We ran r2SCAN+rVV10 on the reaction Mo(CO)6 → Mo(CO)5* + CO* at a full inhibitor layer of 1,2,4-triazole (bound by triazole → C2H3N3*; 2.7 per nm²) on clean W(110) surface (cell footprint 1.48 nm²) (remark: not checked against measurements) and found that its ΔE_rxn (separated reactants → adsorbed products) is -1.71 eV.
We ran r2SCAN+rVV10 on the reaction Hf(NMe2)4 → Hf(NMe2)3* + NMe2* (Hf(NMe2)4 = tetrakis(dimethylamido)hafnium) at a full inhibitor layer of diethyl sulfide (bound by Et2S → C4H9S* + ½ H2; 2.7 per nm²) on clean Cu(111) surface (cell footprint 1.48 nm²) (remark: not checked against measurements; a product has no bond to the surface, and might desorb; the inhibitors move aside, over an unknown barrier) and found that its ΔE_rxn (separated reactants → adsorbed products) is 0.10 eV.